PBE+D3(BJ) gives Zn_Al (site 2 of 4) in Al₄Se₃S [P3m1] (1 in every 16 substituted) (remark: doubtful: the moment doesn't fit the electron count, so bands are partly filled on this k-mesh) a net spin magnetisation per cell of 0.555 Bohr magnetons and a maximum local spin moment of 0.024 Bohr magnetons.

r2SCAN gives a neutral Li-on-Al antisite in Li3GaAl2O6 [C2/m] (36-atom cell) a net spin magnetisation per cell of 2 Bohr magnetons and a maximum local spin moment of 0.263 Bohr magnetons.